Simulation summary

Ti4C2SnP (space group P-6m2); r²SCAN; mass per unit volume: 5.515 g/cm^3; average nearest-neighbor distance: 2.295 Å; length of lattice vector a: 3.177 Å; lattice constant c: 12.58 Å; average distance from the Sn site to its 12 nearest neighbors: 3.068 Å
Be2ZnSSe2 (space group Cmc21); r²SCAN; mass per unit volume: 4.231 g/cm^3; average nearest-neighbor distance: 2.188 Å; length of lattice vector a: 11.00 Å; unit cell dimension b: 6.405 Å; lattice constant c: 6.090 Å; average distance from the Be site to its 4 nearest neighbors: 2.209 Å
ErPtBi (space group F-43m), +1% biaxial strain in the (001) plane; GGA-PBEsol; mass per unit volume: 12.73 g/cm^3; average nearest-neighbor distance: 2.893 Å; min. Er–1NN distance: 2.893 Å; distance from Er to its farthest first-shell neighbor: 2.893 Å; out-of-plane strain normal to (001): -0.856 %
Nb2W5 (space group R-3m); r²SCAN; mass per unit volume: 16.00 g/cm^3; average nearest-neighbor distance: 2.756 Å; length of lattice vector a: 4.523 Å; lattice constant c: 19.41 Å; average distance from the Nb site to its 14 nearest neighbors: 2.955 Å
rubidium chloride (space group P63/mmc); r²SCAN; mass per unit volume: 2.792 g/cm^3; average nearest-neighbor distance: 3.306 Å; length of lattice vector a: 4.539 Å; lattice constant c: 8.062 Å; shortest interatomic distance involving Rb: 3.306 Å [experiment: RbCl (halite type, Fm-3m): density 2.8 g/cm³]
InAl2Ga2PAs4 (space group Cm); HSE; mass per unit volume: 4.529 g/cm^3; average nearest-neighbor distance: 2.444 Å; length of lattice vector a: 13.43 Å; unit cell dimension b: 4.044 Å; lattice constant c: 9.920 Å; interaxial angle β in the conventional cell: 119.6 degrees
β1-Cu3Al (space group Fm-3m), -1% uniaxial strain along [001]; r²SCAN; mass per unit volume: 7.484 g/cm^3; average nearest-neighbor distance: 2.503 Å; min. Cu–1NN distance: 2.503 Å; distance from Cu to its farthest first-shell neighbor: 2.503 Å; mean transverse normal strain: 0.457 %
Hf3Ta5V4 (space group I4mm); r²SCAN; mass per unit volume: 12.97 g/cm^3; average nearest-neighbor distance: 2.747 Å; length of lattice vector a: 4.596 Å; lattice constant c: 19.93 Å; average distance d_avg from Ta to the 14 nearest atoms: 3.060 Å; average distance d_avg from Hf to the 14 nearest atoms: 3.066 Å
Hg4STe3 (space group P3m1); r²SCAN; mass per unit volume: 7.633 g/cm^3; average nearest-neighbor distance: 2.741 Å; length of lattice vector a: 4.536 Å; lattice constant c: 14.86 Å; average distance from the Hg site to its 4 nearest neighbors: 2.784 Å
Mn3Ir (space group Pm-3n); r²SCAN (remark: not the ground state); mass per unit volume: 9.882 g/cm^3; average nearest-neighbor distance: 2.539 Å; length of lattice vector a: 4.932 Å; average distance from the Mn site to its 14 nearest neighbors: 2.866 Å [experiment: Mn3Ir (L12 (AuCu3 type), Pm-3m): density 11070 kg/m³]
CsRb4AgO2Te (space group P4/mmm); r²SCAN; mass per unit volume: 3.882 g/cm^3; average nearest-neighbor distance: 2.690 Å; length of lattice vector a: 5.681 Å; lattice constant c: 9.838 Å; average distance d_avg from Cs to the 2 nearest atoms: 2.910 Å; average distance d_avg from Rb to the 2 nearest atoms: 2.860 Å
Nb2TaMo (space group Fm-3m); r²SCAN; mass per unit volume: 11.10 g/cm^3; average nearest-neighbor distance: 2.822 Å; length of lattice vector a: 6.517 Å; average distance from the Ta site to its 8 nearest neighbors: 2.822 Å
La4Fe2Zn2BC (space group I4/mmm); GGA-PBEsol; mass per unit volume: 6.541 g/cm^3; average nearest-neighbor distance: 2.428 Å; length of lattice vector a: 7.468 Å; lattice constant c: 7.473 Å; average distance from the Fe site to its 2 nearest neighbors: 1.868 Å
Pb2MgSSe2 (space group Imm2); r²SCAN; mass per unit volume: 6.794 g/cm^3; average nearest-neighbor distance: 2.834 Å; length of lattice vector a: 4.091 Å; unit cell dimension b: 5.955 Å; lattice constant c: 12.62 Å; average distance from the Mg site to its 6 nearest neighbors: 2.810 Å
InGa2SbN4 (space group R3m); r²SCAN; mass per unit volume: 6.464 g/cm^3; average nearest-neighbor distance: 2.016 Å; length of lattice vector a: 3.298 Å; lattice constant c: 35.34 Å; average distance from the Sb site to its 4 nearest neighbors: 2.312 Å
K2NbRuO6 (space group P4/mmm); r²SCAN; mass per unit volume: 4.979 g/cm^3; average nearest-neighbor distance: 2.126 Å; length of lattice vector a: 5.568 Å; lattice constant c: 3.960 Å; d_avg (Nb site to first-shell neighbours): 1.980 Å
Cu2CdSiS2Te2 (space group Fmm2); r²SCAN; mass per unit volume: 5.229 g/cm^3; average nearest-neighbor distance: 2.357 Å; length of lattice vector a: 8.195 Å; unit cell dimension b: 8.266 Å; lattice constant c: 11.01 Å; average distance from the Si site to its 4 nearest neighbors: 2.342 Å
SnPb3Te4 (space group Pm-3m); HSE; mass per unit volume: 7.636 g/cm^3; average nearest-neighbor distance: 3.239 Å; length of lattice vector a: 6.479 Å; average distance d_avg from Pb to the 6 nearest atoms: 3.239 Å; average distance d_avg from Sn to the 6 nearest atoms: 3.239 Å
scandium vanadate (space group Cmcm); r²SCAN; mass per unit volume: 3.401 g/cm^3; average nearest-neighbor distance: 1.767 Å; length of lattice vector a: 5.682 Å; unit cell dimension b: 8.430 Å; lattice constant c: 6.519 Å; average distance from the Sc site to its 6 nearest neighbors: 2.118 Å [experiment: ScVO4 (I41/amd): density 3600 kg/m³]
BaAuGaSn2 (space group I4mm); r²SCAN; mass per unit volume: 8.113 g/cm^3; average nearest-neighbor distance: 2.870 Å; length of lattice vector a: 4.826 Å; lattice constant c: 11.27 Å; average distance from the Au site to its 5 nearest neighbors: 2.772 Å
tin disulfide (space group Pna21); r²SCAN; mass per unit volume: 3.549 g/cm^3; average nearest-neighbor distance: 2.405 Å; length of lattice vector a: 6.486 Å; unit cell dimension b: 8.339 Å; lattice constant c: 6.327 Å; average distance from the Sn site to its 4 nearest neighbors: 2.411 Å [experiment: SnS2 (berndtite, P-3m1): density 4.5 g/cm³ (synthetic)]
Ca4Ga6O13 (space group I-43m); r²SCAN; mass per unit volume: 3.596 g/cm^3; average nearest-neighbor distance: 1.930 Å; length of lattice vector a: 8.990 Å; average distance d_avg from Ga to the 4 nearest atoms: 1.838 Å
HfTaV2C4 (space group Cmmm); r²SCAN; mass per unit volume: 10.09 g/cm^3; average nearest-neighbor distance: 2.170 Å; length of lattice vector a: 6.205 Å; unit cell dimension b: 8.722 Å; lattice constant c: 3.099 Å; average distance from the V site to its 6 nearest neighbors: 2.189 Å
W3Zn2CdMg6 (space group Fmmm); r²SCAN; mass per unit volume: 7.568 g/cm^3; average nearest-neighbor distance: 2.771 Å; length of lattice vector a: 5.654 Å; unit cell dimension b: 8.624 Å; lattice constant c: 16.93 Å; average distance from the Mg site to its 12 nearest neighbors: 2.901 Å